We ran DFT (PBEsol) on InY$_{3}$P$_{2}$N$_{2}$ (P4/mmm, tetragonal) (remark: doubtful: the cell and its end members may not have kept one structure) and found that its energy of mixing from Y3InN4 and Y3InP4 in the Pm-3m structure is 320.5 meV/atom. We ran SCAN on InY$_{3}$P$_{3}$N (P4/mmm, tetragonal) (remark: doubtful: it includes the strain energy of another functional's geometry) and found that its energy of mixing from Y3InN4 and Y3InP4 in the Pm-3m structure is 235.6 meV/atom. We ran SevenNet-0 (machine-learned potential) on InY$_{3}$PN$_{3}$ (P4/mmm, tetragonal) (remark: doubtful: the cell and its end members may not have kept one structure) and found that its energy of mixing from Y3InN4 and Y3InP4 in the Pm-3m structure is 278.7 meV/atom.